Calculated properties

formula & symmetry & case & method & result \\
\hline
Zr$_{2}$Te$_{3}$ & R-3, rhombohedral & - & r2SCAN+rVV10 & ρ 6.62 g/cc; decomposition energy (negative if stable) 2 meV atom⁻¹; E$_{coh}$ 4.97 eV/atom; N(E$_{F}$) 0.43 per eV per atom \\
NaGeN & P6$_{3}$mc, hexagonal & - & hybrid DFT (HSE06) & computed minimum vertical gap between the valence and conduction bands 3.01 eV; computed band gap with SOC 2.66 eV \\
CaHg3 & P63/mmc & - & DFT (r2SCAN) & magnetic moment per atom 0.0 Bohr magnetons per atom \\
Pt2Au13 & P-1 & (2-10) surface & DFT (r2SCAN) & E$_{surf}$ 1.0 J/m² \\
RbGeIO$_{6}$ & P312, trigonal & - & an optimally tuned hybrid (PBE-based) & tuned short-range exact-exchange admixture 29.3 %; Wannier spread Ω of the orbital used for tuning 2.65 Å² \\
BaYCuS3 & Cmcm & (130) surface & DFT (r2SCAN) & E$_{surf}$ 0.5 J/m² \\
BN (boron nitride) & No. 216 & Zn replacing B & the study of a defect (r2SCAN, against HSE06's band edges) & defect formation energy for a midgap Fermi level, minimized over the allowed atomic chemical potentials 4.62 eV \\
ZnAlAsS & R3m, rhombohedral & - & DFT (r2SCAN) & energy separation to the next conduction band at the CBM 1.56 eV; smallest energy separation to the next band among states near the valence band maximum 0.00 eV; lowest hole effective mass in any crystal direction 0.39 m0; effective hole mass m$_{h}$* along the direction of largest mass 2.44 m0; magnitude of the exchange splitting of the valence band edge 0.00 eV; splitting between the top two valence bands at the VBM 0.00 eV \\
LaAl$_{2}$Si$_{2}$ & P-3m1, trigonal & - & DFT (r2SCAN) & average volume per atom 22 Å^3/atom \\
Ba2InSbTe5 & Pnma & - & DFT (r2SCAN) & E$_{f}$ -1.1 eV/atom \\
ordered In$_{1.5}$Al$_{0.5}$O$_{3}$(21-34) surface & R-3, rhombohedral & - & DFT (r2SCAN) & electron affinity χ from a semilocal functional 4.01 eV; semilocal IP 6.37 eV \\
BiMgO$_{3}$ & R3, rhombohedral & - & r2SCAN+rVV10 & bulk modulus B 127 GPa \\
AcVO$_{3}$ & Imma, orthorhombic & - & r2SCAN+U & E$_{f}$ -3.3 eV/atom \\
Rb$_{3}$Ge$_{4}$ & P-4, tetragonal & - & DFT (r2SCAN) & average volume per atom 39 Å^3/atom \\
normal spinel MgAl$_{2}$O$_{4}$ & - & - & evGW0 & computed energy gap 9.1 eV \\
P4S6 & P21/c & Sn on P's site & the study of a defect in HSE06 (with r2SCAN+rVV10's lattice and size correction) & E$_{C}$ − E$_{D}$ (HSE06) 1.92 eV; defect acceptor charge transition level (CTL) relative to E$_{V}$ from the HSE06 hybrid functional 1.41 eV; HSE06 energy separation between the deepest defect level and the nearest band edge 1.41 eV \\
Pr$_{2}$CuGa$_{7}$ & P4mm, tetragonal & - & DFT (r2SCAN) & bulk modulus B 81 GPa \\
Sc$_{2}$Ni$_{2}$Sn(111) surface & P4/mbm, tetragonal & no spin & DFT (r2SCAN) & work function Φ 3.8 eV \\
TiNbN$_{2}$ & P6$_{3}$/mmc, hexagonal & V$_\text{N}^{0}$ center & DFT (r2SCAN) & total magnetic moment change ΔM upon vacancy formation 0.01 μ_B \\
BaLaAgSe$_{3}$ & Cmcm, orthorhombic & - & r2SCAN+rVV10 & shear elastic modulus 20 GPa; tensile modulus 52 GPa \\
γ-Ca$_{3}$(PO$_{4}$)$_{2}$ & - & - & G₀W₀@r2SCAN & computed E$_{g}$^G₀W₀ 9.00 eV \\
CuCdAlS3 & Cm & P on S's site & the study of a defect (r2SCAN, against HSE06's band edges) & defect formation energy for a midgap Fermi level, minimized over the allowed atomic chemical potentials 0.93 eV \\
Rb$_{2}$Mo(O$_{2}$)$_{4}$ & P2$_{1}$/c, monoclinic & - & r2SCAN+rVV10 & E$_{f}$ -1.2 eV/atom \\
Mn$_{2}$Pd$_{3}$Sn(001) surface & C2/m, monoclinic & - & DFT (r2SCAN) & E$_{surf}$ 1.3 J/m² \\